Computed values

compound & symmetry & case & functional & ²⁷Al CQ [MHz] & N↑ − N↓ in the atom's Voronoi cell [electrons] \\
\hline
wurtzite AlN & P63mc & Zr on Al's site next to Zr on Al's site, charge +1, spin 1/2, about Cs symmetry, nucleus: Al with 4 N at 1.86 to 1.91 Å, 3.11 Å from the atom with the most spin & PBEsol on HSE06 geometries & -3.55 & 0.055 \\
alpha-Al2O3 & R-3c & Ca on Al's site next to interstitial Cu, charge +1, spin 1/2, about C1 symmetry, nucleus: Al with 6 O at 1.81 to 2.01 Å and 1 Cu at 2.23 Å, 2.23 Å from the atom with the most spin & r2SCAN on HSE06 geometries & -2.23 & -0.003 \\